First-principles data

Crystal  Symmetry  System  Method  Ionization energy [eV]
Y2CF2  P-3m1  (11-20) surface, 9.1 Å film  DFT-PBEsol  3.0